Computed values

| Crystal | Space group | Case | experiment | Functional | Remark | Result |
|---|---|---|---|---|---|---|
| Ca2CuAl7 | Cmm2 | Sn substituting for Al (site 5 of 5), 1 in 21 | - | r²SCAN | - | density of states within about 0.4 eV of the Fermi level 0.242 states/eV per atom |
| chalcopyrite CGSe | - | (110) surface, 3.9 Å thin film | CuGaSe2 (I-42d): electron affinity 4 eV | PBEsol | - | electron affinity 3.73 eV |
| RuCoNi2Si8 | P4/mmm | Au substituting for Ni, 1 in 4 | - | r²SCAN | - | density of states within about 0.4 eV of the Fermi level 0.246 states/eV per atom |
| α-quartz-type GaAsO4 | P3121 | - | - | r²SCAN | - | mean electron effective mass 0.42 m_e |
| Al2Sc4GaN7 | I4mm | C incorporated on the N sublattice (site 7 of 7), 7.14% C doping | - | PBE | - | lattice constant a 3.138 Å; lattice constant c 30.27 Å; mean distance from the doped site to its 6 nearest neighbours 2.218 Å; change in volume per atom 0.904 % |
| Mo3NbS7Se | P3m1 | neutral vacant S site (site 3 of 7), 36 atoms per supercell, pure elements as reference | - | MACE-MPA-0 (machine-learned potential) | doubtful: it includes the strain energy of another functional's geometry | formation energy 2.36 eV |
| CdZnCl4 | C2/m | - | - | PBE+D3(BJ) | without LO-TO splitting | highest zone-center phonon frequency 241 cm-1 |
| Mg2SSe | R3m | (11-20) surface, 10.3 Å film | - | HSE06 | - | calculated smallest direct gap 3.767 eV |